Computed values

## bare Ru(0001), (cyclopentadienyl)trimethoxohafnium adsorbed on a full inhibitor layer of bis(dimethylamino)dimethylsilane (bound by SiMe2(NMe2)2 → SiC6H17N2* + ½ H2; 1.9 per nm²), less one molecule per cell,, 1.57 nm² cell
r2SCAN+rVV10 results
shortest distance from the molecule's C to the surface's Ru: 2.17 Å
height of the precursor's Hf above the undisturbed layer's top heavy atom: -0.5 Å
net Bader charge of the adsorbed molecule: -0.52 e